Calculated properties

* cubic O2 Si1 in Pm3̄m: HSE06 theoretical electronic band gap 7.4 eV [experiment: O2 Si1 (phase not stated): band gap 9.0 eV (300 K)]